First-principles data

| Crystal | Space group | System | Theory | Remark | Result |
|---|---|---|---|---|---|
| α-quartz SiO2 | P3221 | As on O's site | DFT-r2SCAN | - | distance from the As atom to its nearest neighbour, O (charge +4) 1.93 Å; displacement of the As atom from the lattice site (charge +4) 1.49 Å; distance from the As atom to its nearest neighbour, O (charge +3) 1.99 Å; displacement of the As atom from the lattice site (charge +3) 1.42 Å; distance from the As atom to its nearest neighbour, O (charge +2) 2.07 Å; displacement of the As atom from the lattice site (charge +2) 1.10 Å |
| HfZrO4 | P-1, triclinic | As in an interstitial position, ordered alloy | DFT-HSE06 | - | distance from the As atom to its nearest neighbour, O (charge +5) 1.75 Å; distance from the As atom to its nearest neighbour, O (charge +3) 1.72 Å; distance from the As atom to its nearest neighbour, O (charge +1) 2.05 Å; distance from the As atom to its nearest neighbour, O (charge -1) 1.90 Å; distance from the As atom to its nearest neighbour, Zr (charge -3) 2.49 Å |
| quartz-type GeO2 | - | As in an interstitial position | DD-RSH-CAM | - | distance from the As atom to its nearest neighbour, O (charge +5) 1.64 Å; distance from the As atom to its nearest neighbour, O (charge +3) 1.69 Å; distance from the As atom to its nearest neighbour, O (charge +1) 1.74 Å; distance from the As atom to its nearest neighbour, O (charge -1) 1.75 Å |
| cubic Y2O3 | - | As in an interstitial position | DFT-HSE06 | - | distance from the As atom to its nearest neighbour, O (charge +5) 1.86 Å; distance from the As atom to its nearest neighbour, O (charge +3) 1.78 Å; distance from the As atom to its nearest neighbour, O (charge +1) 2.08 Å; distance from the As atom to its nearest neighbour, O (charge -1) 1.95 Å; distance from the As atom to its nearest neighbour, Y (charge -3) 2.52 Å |
| rhombohedral YOF | R-3m, rhombohedral | As in an interstitial position | DD-RSH-CAM | - | distance from the As atom to its nearest neighbour, O (charge +1) 1.82 Å; distance from the As atom to its nearest neighbour, O (charge -1) 1.85 Å |
| rutile (TiO2) | - | As in an interstitial position | DFT-r2SCAN | - | distance from the As atom to its nearest neighbour, O (charge +5) 1.75 Å; distance from the As atom to its nearest neighbour, O (charge +3) 1.77 Å; distance from the As atom to its nearest neighbour, O (charge +1) 1.80 Å; distance from the As atom to its nearest neighbour, O (charge 0) 1.81 Å |
| rhombohedral BaTiO3 | R3m | interstitial As | DFT-r2SCAN | - | distance from the As atom to its nearest neighbour, O (charge +5) 1.75 Å; distance from the As atom to its nearest neighbour, O (charge +3) 1.76 Å; distance from the As atom to its nearest neighbour, O (charge +1) 1.86 Å; distance from the As atom to its nearest neighbour, O (charge -1) 1.75 Å |
| YAG (Y3Al5O12) | Ia-3d, cubic | As on the Y site | DD-RSH-CAM | - | distance from the As atom to its nearest neighbour, O (charge +2) 1.84 Å; displacement of the As atom from the lattice site (charge +2) 0.67 Å; distance from the As atom to its nearest neighbour, O (charge 0) 1.85 Å; displacement of the As atom from the lattice site (charge 0) 0.64 Å |
| bixbyite In2O3 | Ia-3 | interstitial As | DFT-HSE06 | - | distance from the As atom to its nearest neighbour, O (charge +5) 1.83 Å; distance from the As atom to its nearest neighbour, O (charge +3) 1.79 Å |
| paratellurite (TeO2) | - | As in an interstitial position | DFT-r2SCAN | this charge state isn't settled | distance from the As atom to its nearest neighbour, O (charge +5) 1.70 Å; distance from the As atom to its nearest neighbour, O (charge +3) 1.79 Å; distance from the As atom to its nearest neighbour, O (charge +1) 1.75 Å; distance from the As atom to its nearest neighbour, O (charge -1) 1.76 Å |
| ferroelectric LiNbO3 | R3c, rhombohedral | As in an interstitial position | DFT-HSE06 | - | distance from the As atom to its nearest neighbour, O (charge -1) 1.92 Å |
| ZnInGaO4 | R3m, rhombohedral | As in an interstitial position | DFT-r2SCAN | the guest may have taken a host atom's site | distance from the As atom to its nearest neighbour, O (charge +5) 1.70 Å |
| α-Ga2O3 | R-3c | As on O's site | DFT-HSE06 | - | distance from the As atom to its nearest neighbour, O (charge +3) 1.79 Å; displacement of the As atom from the lattice site (charge +3) 1.29 Å; distance from the As atom to its nearest neighbour, O (charge +1) 1.89 Å; displacement of the As atom from the lattice site (charge +1) 0.77 Å; distance from the As atom to its nearest neighbour, Ga (charge -1) 2.20 Å; displacement of the As atom from the lattice site (charge -1) 0.09 Å |
| monoclinic HfO2 | P21/c | interstitial As | DD-RSH-CAM | - | distance from the As atom to its nearest neighbour, O (charge +5) 1.73 Å; distance from the As atom to its nearest neighbour, O (charge +3) 1.71 Å; distance from the As atom to its nearest neighbour, O (charge +1) 2.04 Å; distance from the As atom to its nearest neighbour, O (charge -1) 1.88 Å; distance from the As atom to its nearest neighbour, Hf (charge -3) 2.49 Å |
| B-Ta2O5 | - | As on the Ta site | DD-RSH-CAM | - | distance from the As atom to its nearest neighbour, O (charge -2) 1.75 Å; displacement of the As atom from the lattice site (charge -2) 0.30 Å |